1. potassium lithium selenide KLiSe (P4/nmm): DFT (PBEsol) total (electronic + ionic) dielectric constant 8.3